Task: estimate the r²SCAN result for YCuSnSe2S [Cc] (+2.4% biaxial strain in the (100) plane).
Answer: average volume per atom 24.9 Å³/atom